Simulation summary

Task: estimate the PBEsol + Landauer transport result for the face-centred cubic Al(111) contact with a 7-atomic-layer rocksalt-structure TiN(111) interlayer, Ti-terminated (listed from the bottom up, strained by up to 3.7%, close-packed rows parallel, the two leads twinned) (remark: the same calculation in r2SCAN missed its lab check on sharp joins of pure metals; an idealized interface).
Answer: area-normalized resistance 8.66 fΩ m², average reflection probability R 92.5 % and Landauer conductance per unit cross-sectional area 0.1068 ×10¹⁵ S/m²

Task: estimate the PBEsol result for rutile TiO2 with 2 Al for Ti and 1 O vacancy in 16 formula units (lowest arrangement found, (001) film at +2% biaxial strain, space group Cm, the ideal rutile cell's axes a ≤ b, single domain at 0 K and fixed strain) (remark: the same calculation in r2SCAN+rVV10 missed its lab check; the rutile cell can't hold a distortion that may lower it; a very soft mode makes the permittivity uncertain normal to the film; the cell is polar, so this may be a frozen ferroelectric's response; undoped rutile TiO2 comes out much too soft).
Answer: lowest principal static dielectric constant 95.5, middle eigenvalue of the static dielectric tensor 101 and highest principal value of the static permittivity tensor 630

Task: estimate the RPBE//r2SCAN+rVV10 result for the removal of one surface atom as PtCl(g) on initially bare Pt(111), after adsorbing 7.5 Cl per nm² (0.80 nm² cell) (remark: not checked against measurements; an upper bound).
Answer: removal energy at the easiest site found, with any ligands taken from the surface 3.43 eV

Task: estimate the ωB97X-D3(BJ) result for gaseous SnCl4(OMe2) (name: tetrachloro(dimethyl ether)tin).
Answer: smallest tin–chlorine internuclear separation (central atom to ligand) 2.293 angstrom, longest center-to-ligand Sn–Cl distance 2.314 angstrom, Sn–O interatomic distance 2.447 angstrom, smallest Cl–Sn–Cl bond angle 98 °, widest Cl–Sn–Cl angle 119 ° and minimum bond angle θ(Cl–Sn–O) 79 °

Q: What does PBEsol give for the band of the Si-C stretch of CH bonded to C and Si (mixed with the motion of the slab's own bonds; 2 modes per cell) at the reacting site after the step C2H2(g) → C2H2* (at the two atoms of one dimer (bare Si and bare Si)) on otherwise H-covered 3C-SiC(001)-2×1 (cell area 1.5 nm²) (remark: the product may have lower forms; less sure, as it couples to atoms that were held)?
A: The harmonic vibrational frequency (intensity-weighted average) is 713 cm^-1.

Q: What does PBEsol on r2SCAN+rVV10 geometries give for boron substituting for aluminum at the 180-degree domain wall on (10-10) in wurtzite AlN (IDB* boundary (zigzag), defect carrying charge 0, sheet density of one defect per 93 Å², wall translated with a flat profile) (remark: not checked against measurements)?
A: The barrier to the wall stepping through the defect in the more favorable direction is 2.656 eV, the energy barrier for the domain wall to step through the defect in the harder direction is 2.698 eV, the maximum cumulative energy rise as the domain wall passes the defect, easier direction is 3.008 eV, the overall energy barrier for the domain wall to pass the defect, harder direction is 3.008 eV and the clean-wall barrier for an equal wall area is 2.868 eV.

Task: estimate the PBEsol result for monoclinic Hf0.75Zr0.25O2 (P21/c) with uncompensated O vacancies on 3.12% of O sites (relaxed lattice parameters and positions (zero stress), one Hf24Zr8O62 SQS, no configurational averaging) (remark: not checked against measurements).
Answer: ΔE vs. Pca2_1 -47.0 meV per formula unit

Task: estimate the transition-state theory on ωB97M-V//r2SCAN+rVV10 result for the reaction O-[C4H12NSi]* + HfCp2Me2 → O-Hf(C5H5)2Me* + [C4H12NSi]Me (HfCp2Me2 = bis(cyclopentadienyl)dimethylhafnium) at a full inhibitor layer of bis(dimethylamino)dimethylsilane (bound by SiMe2(NMe2)2 + H* → SiC4H12N* + C2H7N; 2.1 per nm²), less one molecule per cell, on amorphous SiO2 with 4.1 OH per nm² (1.45 nm² cell, gas at 10 Pa) (remark: not checked against measurements; a higher saddle may lie on the way; from a constrained structure, not a true saddle; one patch of a glass that a learned potential made; the reference layer relaxed to a lower form; the slab has a lower form; with estimated vibrations).
Answer: log k (base 10, k in s⁻¹) for the surface reaction from the adsorbed state at 250 °C -16.7

Q: What does r2SCAN+rVV10 give for H2S adsorbed on bare Ge(111), with adatoms and rest atoms (2×2) (coverage 0.60 per nm², intact) (remark: this method missed its lab check; at best metastable, as a reacted form is lower in r2SCAN+rVV10)?
A: The adsorbate binding energy Eb (more negative = stronger binding) is -0.31 eV.

Q: What does HSE06 on r2SCAN geometries give for a Ga atom (bonded to 4 O; 3.39 Å from the defect) at an O vacancy holding one H (charge -1; as H on metal; the missing O was bonded to 1 Ga and 2 Zn; nearest metals Ga at 1.7 Å, Zn at 1.9 Å, Zn at 2.1 Å, Ga at 3.2 Å and Ga at 3.6 Å) in a-InGaZnO4 (remark: such values missed their lab check; a learned potential made the glass; it may ionize in a larger cell; metals trap two of the electrons, and in HSE06 such forms are almost never as stable as charge +1)?
A: The C_Q(⁷¹Ga) is 22.8 MHz.

Q: What does transition-state theory on HSE06-D3(BJ)//r2SCAN+rVV10 give for the reaction CH3O3S* + H2 → MeSO3H + H* at a full inhibitor layer of methanesulfonic acid (bound by MeSO3H + NH2* → CH3SO3* + NH3; 3.4 per nm²) on amorphous Si3N4 with 4.3×10¹⁴ cm⁻² NH2 and 4.3×10¹⁴ cm⁻² NH (10 Pa gas pressure, 1.16 nm² cell) (remark: r2SCAN+rVV10 missed its lab check on layers' densities and losses; its edge-sharing tetrahedra may be unusually reactive; one patch of a glass that a learned potential made; the loss may only thin the layer; the slab has a lower form)?
A: The log10 of the site-normalised net rate (s⁻¹) at 150 °C, parallel reactions not considered is -22.6, the log10 of the site-normalised net rate (s⁻¹) at 250 °C, parallel reactions not considered is -17.9, the log10 of the site-normalised net rate (s⁻¹) at 350 °C, parallel reactions not considered is -14.7 and the log10 of the site-normalised net rate (s⁻¹) at 450 °C, parallel reactions not considered is -12.4.

Q: What does HSE06-D3//r2SCAN+rVV10 give for AlMe3 adsorbed on hydroxylated wurtzite ZnO(10-10), with 3.0 terminal OH, 3.0 bridging OH and 3.0 H2O per nm² (adsorbed without dissociation, 0.75/nm²) (remark: not checked against measurements; a bond of the surface opens)?
A: The Ead with ½ E(Al2Me6) as the gas-phase reference is -1.09 eV.

Task: estimate the ωB97X-D3(BJ) result for gaseous Ga(MeCp)Me⁻ (singlet, rearranged, anion of: methyl(methylcyclopentadienyl)gallium).
Answer: q_Hirshfeld(Ga) 0.03 e

Q: What does HSE06 give for wurtzite GaN with Mg on 25% of the cation sites and Sn on 25% of the cation sites (stress-free, one quasi-random Ga24Mg12Sn12N48 cell) (remark: not checked against measurements)?
A: The unit-cell edge length a is 3.306 angstrom and the c-axis lattice parameter is 5.317 angstrom.

Q: What does optB88-vdW//r2SCAN+rVV10 give for the reaction MoCp2H2 → MoH(C5H5)2* + H* (MoCp2H2 = bis(cyclopentadienyl)dihydridomolybdenum) at a full inhibitor layer of (dimethylamino)trimethylsilane (bound by SiMe3(NMe2) → SiC5H14N* + ½ H2; 2.0 per nm²) on Mo(110) (clean surface) (1.54 nm² supercell) (remark: not checked against measurements; the inhibitors move aside, over an unknown barrier; the top may be a constrained point on the way into the layer)?
A: The apparent barrier (transition state vs. separated reactants) is 0.22 eV and the inhibitor-induced shift in transition-state energy (inhibited minus uninhibited surface, each at its best site) is 2.97 eV.

Task: estimate the ωB97M-V//ωB97X-D3(BJ) result for gaseous Et2S2 (name: diethyl disulfide) (remark: not checked against measurements).
Answer: vertical detachment energy of the anion 1.90 eV